Calculated properties

## low-cristobalite SiO2(101) (single-silanol coverage: 4.9 nm⁻²), gain peak (mostly the rock of CH3 bonded to N) in the infrared difference spectrum (after less before, reacting groups only, field normal to the surface, 20 cm-1 line width) of the step Hf-O-H* + Zr(NMe2)4 → Hf-O-Zr(NMe2)3* + HNMe2 (earlier: HfCl4 binds at O-H and loses Cl as HCl, then H2O replaces the grafted group's Cl with OH, releasing HCl (three times)), 1.6 nm² cell
r2SCAN+rVV10 results
remark: such values missed their lab check in r2SCAN+rVV10; the product may have lower forms
harmonic vibrational wavenumber ν̃: 1275 cm⁻¹